[r2SCAN+D3(BJ)] C2H6Hg2O6S2 [C2/c, #15], pressurized to 4.5 GPa (remark: without LO-TO splitting): highest Γ-point phonon frequency = 3204 cm^-1
[PBEsol] LaTa3O9 [Pnma, #62] (remark: without LO-TO splitting): highest Γ-point phonon frequency = 890 cm^-1
[PET-OMat-S (machine-learned potential)] URh2Si2 [P4/nmm, #129] (remark: without LO-TO splitting): highest Γ-point phonon frequency = 420 cm^-1
[PET-OMat-S (machine-learned potential)] SrMnZnP [P4/nmm, #129] (remark: without LO-TO splitting): highest Γ-point phonon frequency = 384 cm^-1
[PET-OMat-S (machine-learned potential)] NiPd5Si3 [I-4m2] (remark: without LO-TO splitting): highest Γ-point phonon frequency = 346 cm^-1
[PET-OMat-S (machine-learned potential)] CaCePd2As2 [Pmma, #51] (remark: without LO-TO splitting): highest Γ-point phonon frequency = 229 cm^-1
[SevenNet-0 (machine-learned potential)] CoAgAu5 [R3m, #160] (remark: without LO-TO splitting): highest Γ-point phonon frequency = 213 cm^-1
[r2SCAN+D3(BJ)] C14H16Ag2N6O8 [P-1] (remark: without LO-TO splitting): highest Γ-point phonon frequency = 3221 cm^-1
[PBEsol] RbNa2Cu3P2 [R-3m, #166] (remark: without LO-TO splitting): highest Γ-point phonon frequency = 386 cm^-1
[MACE-MPA-0 (machine-learned potential)] Zr2Al2C3 [C2/m] (remark: without LO-TO splitting): highest Γ-point phonon frequency = 693 cm^-1
[PBEsol] Rh2Al2Sn [P-3m1, #164] (remark: without LO-TO splitting): highest Γ-point phonon frequency = 336 cm^-1
[PBEsol] TiPt3Li2 [Cmmm, #65] (remark: without LO-TO splitting): highest Γ-point phonon frequency = 470 cm^-1
[PBEsol] MgMnF6 [P312, #149] (remark: without LO-TO splitting): highest Γ-point phonon frequency = 618 cm^-1
[EAM (force field)] Zr2Co2Au [Immm, #71] (remark: doubtful: it relaxed to a cell whose proportions differ from the given one's by over 8%; without LO-TO splitting): highest Γ-point phonon frequency = 283 cm^-1
[MACE-MPA-0+D3(BJ) (machine-learned potential)] YAl2CNO [R-3m, #166] (remark: without LO-TO splitting): highest Γ-point phonon frequency = 737 cm^-1
[r2SCAN] Si4Ge3Sn [Pmm2], +4.5% biaxial strain in the (010) plane (remark: without LO-TO splitting): highest Γ-point phonon frequency = 385 cm^-1
[LDA] V3Ge [Pm-3n], on the lattice of V3Sn (remark: without LO-TO splitting): highest Γ-point phonon frequency = 214 cm^-1
[PBEsol] Sr2MgSn3 [Cm, #8] (remark: without LO-TO splitting): highest Γ-point phonon frequency = 234 cm^-1
[r2SCAN+D3(BJ)] C3H5F5NNb [Pna2_1, #33] (remark: without LO-TO splitting): highest Γ-point phonon frequency = 3168 cm^-1
[MACE-MPA-0 (machine-learned potential)] Y2ZrO3 [P-3m1] (remark: without LO-TO splitting): highest Γ-point phonon frequency = 321 cm^-1
[PBEsol] Ca2TiSe4 [Cmmm, #65] (remark: without LO-TO splitting): highest Γ-point phonon frequency = 264 cm^-1
[r2SCAN+rVV10] Ti2ZrMoTe8 [P2/m, #10] (remark: doubtful; without LO-TO splitting): highest Γ-point phonon frequency = 260 cm^-1
[r2SCAN] Ti6NiBi2 [P-62m, #189] (remark: without LO-TO splitting): highest Γ-point phonon frequency = 280 cm^-1
[PBEsol] Pt2ZnPb2 [P-3m1, #164] (remark: without LO-TO splitting): highest Γ-point phonon frequency = 204 cm^-1